Computed values

Q: What does ωB97M-V with measured sublimation enthalpies give for the reaction Mo(CH2CHCHCH2)3(g) + 3/2 (CH3)3CNH2(g) → Mo(s) + 3/2 CH3C(CH2)CH3(g) + 3 CH3CHCH2(g) + 3/2 CH3CN(g) (remark: this method missed its lab check)?
A: The reaction enthalpy at 298 K is -0.81 eV.

Task: estimate the ωB97M-V with measured sublimation enthalpies result for the reaction RuF5(g) + 5/2 chd(g) → Ru(s) + 5/2 C6H6(g) + 5 HF(g) (chd: 1,3-cyclohexadiene) (remark: this method missed its lab check).
Answer: reaction enthalpy at 298 K -6.43 eV